Calculated properties

O on As's site near the interface of Al2O3 on As-terminated In0.5Ga0.5As(001), 9.4 Å into the In0.5Ga0.5As from interface 2, the lower As-terminated (001) face of In0.5Ga0.5As against Al2O3, at a site bonded to 2 Ga + 2 In by HISS (remark: one site in one model; a metastable level in HSE06; the same calculation in HSE06 missed its lab check) → energy of the 0/-1 transition level relative to the valence-band edge of In₀.₅Ga₀.₅As 0.79 eV